Calculated properties

Compound; Symmetry; System; Method; Remark; Result
TiSi; Pnma; scandium dopant on a silicon site (Sc(Si)); PBEsol on r2SCAN geometries; not checked against measurements; solution energy (against bulk Sc and bulk Si) 3.52 eV
diffusion of the pair of substitutional Cl and a vacancy on Ru sites along the Σ5 (210)[001] symmetric tilt grain boundary in CsCl-type RuAl; -; -; PBEsol; "not checked against measurements; may depend on the cell's width"; "migration barrier (along [001]) 1.90 eV; migration barrier in the easiest direction minus the bulk's -0.46 eV; migration barrier in the easiest direction minus the bulk's, plus the segregation energy -2.28 eV"
c-In2O3; -; pair made of hydrogen in an interstitial position and a zinc dopant on an indium site (H(i)–Zn(In)), on the In site with 6 O neighbours at a mean 2.19 Å, net spin 1 μB at charge +1 and 0 μB at charge 0, in a metastable form at charge +1; r2SCAN; "from an extrapolated curve; such barriers missed their lab check, and real ones can be far lower"; Marcus capture barrier (electron capture at charge +1) 0.78 eV
reaction H2* + Cl* → HCl* + H* on Si-terminated CoSi2(111) precovered with 9.9 Cl per nm²; -; 1.12 nm² cell; harmonic transition-state theory on r2SCAN+rVV10//rev-vdW-DF2; "the same calculation in rev-vdW-DF2 missed its lab check on clean surfaces' barriers; the surface itself rearranges; the layer rearranges into a lower form than its reference; the layer has a lower arrangement that the search missed; the barrier may be too high, as the path starts above the reactants' lowest state; may include a further rebuilding of the surface"; "log10 of the forward rate constant in s⁻¹ (200 °C, per site at unit coverages) -9.9; log10 of the forward rate constant in s⁻¹ (300 °C, per site at unit coverages) -6.4; log10 of the forward rate constant in s⁻¹ (400 °C, per site at unit coverages) -4.0; log10 of the backward rate constant in s⁻¹ (300 °C, per site at unit coverages) -6.7"
perovskite SrZrO3 with 1 Al for Zr and 1 F for O in 8 formula units; -; lowest arrangement found, stress-free, space group P1, pseudocubic axes a ≤ b ≤ c; r2SCAN+rVV10; not checked against measurements; "lattice constant a 4.059 Å; lattice constant b 4.063 Å; lattice constant c 4.080 Å; volume per formula unit 67.29 Å³; mean bond angle at the anions that join octahedra 158.2 degrees; largest deviation of a cell angle from 90° 0.1 degrees"
zinc-blende CdS; F-43m; bismuth dopant on a sulfur site (Bi(S)); r2SCAN with HSE06 band edges; "spin-orbit coupling matters here, and is left out; this method missed its lab check"; "transition level above valence band (+1/0) 1.01 eV; transition level below conduction band (+1/0) 1.10 eV; transition level above valence band (0/-1) 1.58 eV; transition level below conduction band (0/-1) 0.53 eV"
InGaZnO4 in the amorphous state; -; "O atom (bonded to 1 Ga and 3 Zn; 3.92 Å from the defect) at interstitial H (charge +1; as a hydroxyl; nearest metals Ga at 2.3 Å, In at 2.5 Å, Zn at 2.5 Å, In at 2.8 Å and In at 3.4 Å)"; r2SCAN; "not checked against measurements; a learned potential made the glass; includes a lasting rearrangement of the glass; without the cell's charged background, about 0.2 eV higher per unit of positive charge; with the core hole its sign may differ"; "initial-state O 1s binding-energy shift (relative to its element's mean in the defect-free film) 0.02 eV; initial-state O 1s binding-energy shift (relative to the same atom without the defect) 0.07 eV"
fluorinated (-111) facet of m-HfO2 carrying 18.3 F per nm²; -; one impact of a neutral 25 eV Xe atom, incident along the normal, on a line that passes 1.14 Å from F 1.0 Å above the top and 1.30 Å from Hf 0.5 Å below the top, slab at 0 K; RPBE on r2SCAN geometries; "not checked against measurements; one trajectory, not a mean; too near zero to tell its sign"; lasting energy change (of the relaxed slab and whatever left it, at rest, over the untouched slab and the free projectile) -0.17 eV
clean Pt(111) single-crystal surface; -; ordered monolayer of the phosphonic acid C12H11O3P (R-PO(OH)2 → RPO3H* + ½ H2, R = biphenyl-4-yl); r2SCAN+rVV10 on rev-vdW-DF2 geometries; "this kind of calculation missed its lab check; at one density or more, includes a rearrangement of the surface"; packing density with the lowest energy per molecule (out of 3.75, 4.28 and 5) 4.28 molecules/nm²
SiC; P63mc; V on Si's site at the C core of the basal 90° Shockley partial, 4H polytype, Burgers vector 1/3⟨1-100⟩, line along ⟨11-20⟩, glide plane (0001), core structure: glide set, with the single-period reconstruction, one defect per 12.3 Å of line; r2SCAN; -; "distance from V to its nearest atom (at the core, charge 0) 1.88 Å; Löwdin charge of V (at the core, charge 0) 1.08 e; Hirshfeld moment of V (at the core, charge 0) 0.92 μB; distance of its best site from the core's centre (charge 0) 1.5 Å; excess Voronoi volume of its best site in the clean core (charge 0) 2.7 %"
α-quartz GeO2; P3121; Mg on Ge's site, net spin 4 μB at charge +2 and 3 μB at charge +1, in a metastable form at charge +1; HSE06; "it has rearranged away from the named sites; the same atoms are lower as another defect; the spin is unsure"; "mass-weighted displacement ΔQ between the charge states (+2/+1) 3.33 amu^½ Å; largest displacement of an atom between the charge states (+2/+1) 0.23 Å"
Al(CH2CHCH2)(CH3)2 adspecies on the Al termination of Ni2Al3(10-11); -; -; rev-vdW-DF2; -; "zero-point energy change on adsorption -0.03 eV; net Bader charge on the adsorbate -1.84 e; work function change on adsorption (one adsorbate per 1.21 nm²) 0.07 eV; highest harmonic wavenumber of the adsorbate 2997 cm-1"
surface reaction SiH3SiH2SiH2* → SiH2SiH2* + SiH3* on the Si termination of HfSi(210) indexed with b < c < a; -; -; harmonic transition-state theory on r2SCAN+rVV10//rev-vdW-DF2; "the same calculation in rev-vdW-DF2 missed its lab check on barriers; an adsorbate has partly split; no saddle was found on the path"; "log10 of the forward rate constant in s⁻¹ (200 °C) 9.6; log10 of the forward rate constant in s⁻¹ (300 °C) 10.3; log10 of the forward rate constant in s⁻¹ (400 °C) 10.9"
vacancy on a W site near the interface of amorphous HfO2 on monolayer WS2; -; 3.1 Å into the monolayer WS2 from interface 2, at a site bonded to 6 S, Fermi level at the VBM of monolayer WS2, against bcc W; HISS; "one site in one model; the carrier is trapped on other atoms nearby; a hybrid's energy for a metal is a doubtful reference; not checked against measurements"; "formation energy (charge -1) 8.43 eV; formation energy (charge -2) 9.71 eV; formation energy (charge -3) 11.63 eV"
Mo3Al; Pm-3n; yttrium dopant on an aluminum site (Y(Al)), rich limits set by the pure elements or spontaneous vacancies, ignoring other compounds; PBEsol on r2SCAN geometries; not checked against measurements; "solution energy (Mo-rich, Y from bulk Y) 2.69 eV; solution energy (Al-rich, Y from bulk Y) 3.65 eV"
complex of Mo(CH3)4Cl with Al(CH3)2Cl formed when Mo(CH3)3Cl2 and Al(CH3)3 exchange ligands in the gas phase; -; doublet; ωB97X-D3(BJ); -; "Mo-Cl distance (bond that the reaction breaks) 2.55 Å; Mo-Cl Mayer bond order (bond that the reaction breaks) 0.57; Al-C distance (bond that the reaction breaks) 3.81 Å; Al-C Mayer bond order (bond that the reaction breaks) 0.00; Mo-C distance (bond that the reaction forms) 2.10 Å; Mo-C Mayer bond order (bond that the reaction forms) 1.13"
a-In-Zn-O (cation ratio In:Zn = 2:1); -; O atom (bonded to 3 In and 1 Zn at 1.99 to 2.29 Å), defect-free, quenched sample 8; LAK on r2SCAN geometries; "such values missed their lab check; a learned potential made the glass"; quadrupole coupling C_Q of ¹⁷O -1.83 MHz
Zn(OH)(H2O)2-OIn(OH)2(H2O) cluster (model of an In-, Ga-, Zn- or Sn-based oxide such as IGZO or ITO) undergoing Zn-O bond cleavage by oxalic acid in aqueous solution; -; 3 further explicit waters, etchant at 1 mol/L, a path on which the metal first binds the new group; B3LYP-D4/C-PCM; "this method missed its lab check; the metal has fewer neighbors than in many solids, so may react far more easily than its film; the metal may hold too few waters; ωB97M-V's barriers on metals are below measured ones; forms with a further bridge, which can be much lower, were left out"; Gibbs energy rise at 25 °C (between the two points that set ωB97M-V's barrier) 35.3 kJ/mol
WC; P-6m2; vacancy-mediated platinum diffusion, on W's site, paired with a vacancy of W; PBEsol on r2SCAN geometries; not checked against measurements; solute-vacancy binding energy (positive if they attract) 0.92 eV
the reaction SiHCl3* → SiCl3* + H* on Si-terminated TaSi2(10-12) precovered with 6.5 I per nm²; -; 1.53 nm² cell; rev-vdW-DF2; "this method missed its lab check on clean surfaces' barriers; the surface itself rearranges; an adsorbed state may be short-lived; the barrier may be too high, as the path starts above the reactants' lowest state; the layer rearranges into a higher form than its reference, and a lower one may exist; the search may have missed a lower arrangement of the layer"; activation barrier from the adsorbed reactant 2.99 eV
bare GaAs (110) substrate; -; "surface As atom (bonded to 3 Ga, and to Ga of the adsorbate; 0.1 Å below the adsorbate-free surface's top heavy atom) beside intact adsorbed GaMe3, coverage 0.74 per nm²"; PBEsol ΔSCF on r2SCAN+rVV10 geometries; "its lab check passed, but had no case like this; its calibration, in a metal, may not carry over; at best metastable, as a reacted form is lower"; core-level As 3d5/2 binding energy (from the vacuum level of the adsorbate-free surface, calibrated to one measured line) 45.77 eV
rock-salt PbS; -; selenium dopant on a sulfur site (Se(S)), with the pure elements as reservoirs; rev-vdW-DF2 with HSE06 band edges; not checked against measurements; "formation energy with Fermi level in mid gap 0.13 eV; most stable charge with Fermi level in mid gap 0.00 e"
a-In-Ga-O (cation ratio In:Ga = 3:1); -; "O atom (bonded to 3 In and 1 Ga; 2.91 Å from the defect) at an O vacancy holding two H (charge +2; as one H on metal and a hydroxyl; the missing O was bonded to 4 In; nearest metals In at 2.2 Å, In at 2.2 Å, In at 2.2 Å, In at 2.7 Å and In at 3.8 Å)"; LAK on r2SCAN geometries; "such values missed their lab check; a learned potential made the glass; the sign means little, as η is near 1"; quadrupole coupling C_Q of ¹⁷O 3.07 MHz
F/Al(110) at a coverage of 6.7 atoms/nm²; -; recoil ejection of F from the surface, kick along the outward normal to the F atom, which has 1 F-Al bond to the surface and is outermost, 0.90 nm² cell at 0 K, one trajectory after a recoil of 8.173 eV; r2SCAN molecular dynamics; -; "greatest force pulling the F back 4.57 eV/Å; rise of the F at the greatest force 0.45 Å; angle of its flight from the normal (as the F comes clear) 0 degrees; kinetic energy of its lateral motion (as the F comes clear) 0.00 eV; kinetic energy of the slab (as the F comes clear) 0.51 eV; largest displacement in the slab (as the F comes clear) 0.47 Å"
bare GaN (10-10) substrate; -; O atom (bonded to C, and to Ga of the surface) of intact adsorbed HCOOH, coverage 1.01 per nm²; r2SCAN ΔSCF on r2SCAN+rVV10 geometries; "not checked against measurements; at best metastable, as a reacted form is lower"; "core-level O 1s binding-energy shift (relative to O bonded to C in gaseous HCOOH) -3.51 eV; initial-state part of the O 1s shift (relative to O bonded to C in gaseous HCOOH) -0.91 eV; final-state (screening) part of the O 1s shift (relative to O bonded to C in gaseous HCOOH) -2.60 eV"
AlH(CH3)2 adsorbate on Al-terminated Al3Ti(110) bearing 15.0 F atoms nm⁻²; -; 1.4 nm² cell; rev-vdW-DF2; "this method missed its lab check on clean surfaces; the surface itself rearranges; an adsorbed state may be short-lived; the layer has a lower arrangement that the search missed; may include a further rebuilding of the surface"; adsorption energy (negative if bound) -0.97 eV
clean Ag(111) single-crystal surface; -; ordered monolayer of the amine C12H27N (R-NH2 → RNH2*, R = dodecyl), 4.63 molecules per nm², 1 per cell; BEEF-vdW on rev-vdW-DF2 geometries; "this kind of calculation missed its lab check; such changes were mostly too negative"; change in work function on coating -2.36 eV
freestanding (0001)-oriented α-Al2O3 (corundum structure, R-3c) film 7 cation layers thick; -; indexed on a 4.8 × 4.8 × 13.0 Å cell, 2×2 cell, bare, doped with 1 Sc for Al per 78 Å² cell, dopants in the second cation layer; LDA on r2SCAN+rVV10 geometries; the same calculation in r2SCAN+rVV10 missed its lab check; segregation energy from the film's middle (negative if favorable) -0.055 eV per Sc
Ge(100)-(2×1)-Cl with Cl–Ge–Ge–Cl dimers, after uptake of 0.8 O per nm²; -; 1.28 nm² cell; HSE06//r2SCAN+rVV10; "a rebuilt layer, which a real surface needn't reach; r2SCAN+rVV10 missed its lab check on level shifts"; "highest occupied level of the slab's upper half (relative to vacuum) -6.70 eV; lowest unoccupied level of the slab's upper half (relative to vacuum) -4.95 eV"
the reaction Mo((CH3)3CN)2(N(CH3)2)2(g) + N2H4(g) → MoN(s) + 2 CH3C(CH2)CH3(g) + 4 HCN(g) + 7 H2(g) + 1/2 N2(g); -; -; r2SCAN+rVV10//rev-vdW-DF2; this method missed its lab check, putting depositions too far uphill; "electronic reaction energy 8.51 eV; reaction free energy with each gas at 1 bar (200 °C) -1.05 eV; reaction free energy with each gas at 1 bar (300 °C) -2.64 eV; reaction free energy with each gas at 1 bar (400 °C) -4.24 eV"
bare Ir(111); -; "C atom (in C8H20N2Si; bonded to 2 H, N and C; one of 4 alike) of reacted SiH2(NEt2)2 (split into C8H20N2Si (on Ir) and 2 × H (on Ir)), coverage 0.63 per nm²"; r2SCAN ΔSCF on r2SCAN+rVV10 geometries; "its lab check passed, but had no case like this; other products may be lower; a charge-transfer final state, so the main line may lie higher"; core-level C 1s binding energy (from the Fermi level, calibrated to one measured line) 285.82 eV
α-quartz SiO2(10-10) with 7.6 vicinal silanols per nm²; -; reaction O-H* + WF6 → O-WF5* + HF (first ligand exchange), 1.31 nm² cell; transition-state theory on rev-vdW-DF2//r2SCAN+rVV10; r2SCAN+rVV10 missed its lab check on barriers; "log10 of the rate constant of crossing the barrier in s⁻¹ (from the adsorbed state, 300 °C) 5.7; log10 of the rate constant of crossing the barrier in s⁻¹ (from the adsorbed state, 400 °C) 6.4"